Calculated properties

amorphous SiCN:H with a hydrogen content of 39 at.% (simulation cell Si36N22C28H54), reaction Si-C + H2O → Si-OH + H-C of one molecule with one Si-C bond, at one 1.92 Å bond picked for a low transition state, with the attacked Si bonded to 2 N and 2 C, and the leaving C to 1 H and 3 Si at angles of 93°, 102° and 146° to the bond
functional: PBE0-D3(BJ) on r2SCAN+rVV10 geometries
remark: not checked against measurements; the glass is a bond-switching model
ΔE(free molecule + empty glass → pre-reaction complex): -0.38 eV